Simulation summary

RhCo3Sb12 (R-3, rhombohedral), neutral rhodium on the cobalt site, supercell size: 32 atoms, reference: pure elements | r2SCAN+rVV10 (remark: doubtful: it includes the strain energy of another functional's geometry) | formation enthalpy -1.09 eV